| compound | space group | system | method | result |
|---|---|---|---|---|
| XA-type Co2FeAl | - | - | r2SCAN | bulk elastic modulus 171 GPa |
| WB4 | #194 | (10-12) surface plane | r2SCAN | specific surface energy 3.40 J/m² |
| Y3GeS2 | #164 | - | r2SCAN | average volume per atom 22.9 Å3/atom |
| Sb2TeBr | #166 | - | r2SCAN+rVV10 | net magnetic moment μ 0.00 μB per atom |
| BiZn2VO6 | P-1 | temperature: 600, bands: hse06, doping: 19 | Boltzmann transport with scattering in proportion to the density of states (r2SCAN's bands fitted to HSE06's, with spin-orbit coupling) | n-type Seebeck coefficient S (10¹⁹ cm⁻³, 600 K, DOS-proportional scattering) -571 uV/K; thermopower at 600 K for 10¹⁹ cm⁻³ hole doping with a scattering rate proportional to the density of states 476 uV/K |
| YScNi | #11 | - | r2SCAN | average volume per atom 21.2 Å3/atom |
| Sc3Cu4Si4 | Immm | - | r2SCAN+rVV10 | crystallographic density D_x 5.12 g/cm³; E_compound − E_competing phases -35 meV/atom; cohesive energy of the solid 5.07 eV/atom; density of states at the Fermi level 0.20 per eV per atom |
| Ba3ThTe7 | Imm2 | - | perturbation theory (r2SCAN) | ion-clamped dielectric constant passed to AMSET 8.2 |